First-principles data

Crystal, System, Method, Remark, Result
V_O defect in the vicinity of the interface between Al2O3 and the Ga-terminated (001) surface of GaAs, "0.1 Å into the amorphous Al2O3 from interface 1, the upper cation-terminated (001) face of GaAs against Al2O3, total charge 0, reaction: the O vacancy + H2 → 2 H on its cations", r2SCAN+rVV10, one path at one site in one model; not checked against measurements, forward reaction barrier 0.29 eV; reverse barrier 1.36 eV; ΔE = E_final − E_initial -1.07 eV
oxygen monovacancy in the near-interface region of HfO2/SiO2 on (001) Si0.75Ge0.25 under Si-matched in-plane strain, "0.3 Å into the Si0.75Ge0.25 from interface 1, the upper (001) face of Si0.75Ge0.25 against SiO2, total charge 0, reaction: among the atoms of Si-Si + HCl, a step that breaks Si-Si and O-H and forms Si-H and Si-H", r2SCAN, one path at one site in one model; a more direct path may be much lower; not checked against measurements, forward reaction barrier 1.81 eV
"C dangling-bond center (C occupying an outermost-layer Si site, three back bonds to C) near the interface in model 4 of SiO2 on the (0001) and (000-1) faces of 4H-SiC", "0.9 Å into the 4H-SiC from interface 1, the Si face, (0001), of 4H-SiC against SiO2, total charge 0, reaction: C• + H2O → C-OH + H", HISS, one path at one site in one model; not checked against measurements, forward reaction barrier 2.62 eV; reverse barrier 1.08 eV; ΔE = E_final − E_initial 1.54 eV
a regular Si-O bond near the interface of SiO2 on the polar faces of GaN, "1.3 Å into the amorphous SiO2 from interface 1, the Ga face, (0001), of GaN against SiO2, total charge 0, reaction: Si-O + HF → Si-F + H-O", HISS, one path at one site in one model; not checked against measurements, forward reaction barrier 1.95 eV; reverse barrier 2.38 eV; ΔE = E_final − E_initial -0.43 eV